Simulation summary

[DD-PBE0 on HSE06 geometries] cubic Y2O3 [Ia-3], Ca on Y's site, charge 0, spin 1/2, on the Y site with 6 O at a mean 2.28 Å, about C1 symmetry, nucleus: Ca with 6 O at 2.29 to 2.52 Å, part of the defect, 2.52 Å from the atom with the most spin (remark: a lower, rearranged state exists): ⁴³Ca quadrupolar coupling constant C_Q = -4.35 MHz, spin density integrated over the atom's Voronoi cell = 0.000 electrons
[DD-PBE0 on HSE06 geometries] wurtzite GaN [P63mc], Ca on Ga's site next to Mn on Ga's site, charge -1, spin 2, about Cs symmetry, nucleus: Ca with 4 N at 2.22 to 2.26 Å, part of the defect, 3.15 Å from the atom with the most spin: ⁴³Ca quadrupolar coupling constant C_Q = -0.84 MHz, spin density integrated over the atom's Voronoi cell = 0.003 electrons